Simulation summary

Sn₂TiS₆ in P3̄1m by r²SCAN+rVV10 (remark: doubtful: it includes the strain energy of another functional's geometry) → E_f -0.8 eV atom⁻¹
Ta2W, (110) film, about 9 Å thick ({611} on the underlying cubic axes), with Mo for the outermost W by BEEF-vdW → electron work function 3.9 eV
SrRhCoSi2 in I-4m2, (100) surface, 4.0 Å film by r2SCAN meta-GGA → electron work function 3.8 eV
GaHgTeI in P3m1 by MACE-MPA-0+D3(BJ) (machine-learned potential) → Hill shear modulus 14.55 GPa, Young's modulus (Voigt–Reuss–Hill average) 37.06 GPa, elastic stiffness coefficient c11 56.91 GPa, elastic stiffness coefficient c12 17.51 GPa, elastic stiffness coefficient c13 14.72 GPa, elastic stiffness coefficient c33 41.17 GPa
Sr2MgBi2 in Cmc21 by DFT (PBEsol) (remark: without LO-TO splitting) → highest Γ-point phonon frequency 233 cm-1
InPd₇Ge₂ in I4/mmm by rev-vdW-DF2 → DOS near EF (about ±0.2 eV) 0.300 states/eV per atom
GaCo₂Zr₅ in I4/mcm, Sn-for-Ga substitution (Sn_Ga), 1/4 substitution by DFT-LDA (remark: doubtful: it includes the strain energy of another functional's geometry) → substitution energy 0.0 eV
In₂PdRh₃Y₂ in P3m1, neutral Y-on-In antisite defect (Y_In) (next to 6 Rh), 32-atom cell, chemical potentials of the pure elements by DFT (PBEsol) → energy of formation -0.4 eV